[PBEsol on HSE06 geometries] c-boron nitride, O_N-C_B, charge +1, spin 1/2, about C3v symmetry, nucleus: B with 4 N at 1.55 to 1.60 Å, 2.57 Å from the atom with the most spin, mean of 6 alike: isotropic ¹¹B hyperfine coupling a = 5.40 MHz, axial ¹¹B hyperfine coupling b (A∥ = a + 2b) = 1.32 MHz, quadrupole coupling eQVzz/h of ¹¹B = 0.57 MHz, net spin on the atom (in its Voronoi cell) = 0.009 electrons